DFT results

orthorhombic PdInSn in No. 46 / PET-OMat-S (machine-learned potential) / ΔEf: -0.4 eV atom⁻¹